Ni₃CoGeSi₃ in Pm was studied in r²SCAN, where its mean distance from the Ni site to its 10 nearest neighbours equals 2.495 Å.